Calculated properties

Task: estimate the r2SCAN meta-GGA result for Ag3Mn2O8 (C2/m).
Answer: magnetic moment 0.08 μB/atom

Task: estimate the r2SCAN+U+rVV10 result for Ba2 H6 Mn1 O16 P4 (P2$_1$/c) (remark: the magnetic order is undecided).
Answer: magnetic moment 0.17 μB/atom

Q: What does DFT (PBE) give for Cu1 Eu1 Ir1 (Imma)?
A: The magnetic moment is 2.23 μB/atom.

Task: estimate the r2SCAN+D3 result for EuS3 (P-421m).
Answer: magnetic moment 1.75 μB/atom

Task: estimate the DFT (PBE) result for Ba3ClF5 (P21/m).
Answer: magnetic moment 0.00 μB/atom

Task: estimate the r2SCAN meta-GGA result for Ba2WO5 (Pnma).
Answer: magnetic moment 0.00 μB/atom

Task: estimate the r2SCAN meta-GGA result for Pd3 Sc1 Zn2 (Cmmm).
Answer: magnetic moment 0.00 μB/atom

Q: What does r2SCAN+rVV10 give for cesium lead triiodide (CsPbI$_3$) (R$\bar{3}$)?
A: The magnetic moment is 0.00 μB/atom.

Task: estimate the HSE06 hybrid DFT result for S1 Se1 Sn1 (P3m1).
Answer: magnetic moment 0.00 μB/atom

Q: What does r2SCAN meta-GGA give for ZrCu2Zn (Fm-3m)?
A: The magnetic moment is 0.00 μB/atom.

Task: estimate the DFT (PBE) result for In1 Li1 P2 Sr1 (P2$_1$/c).
Answer: magnetic moment 0.00 μB/atom

Task: estimate the r2SCAN meta-GGA result for MnFeCoIr (F-43m).
Answer: magnetic moment 2.25 μB/atom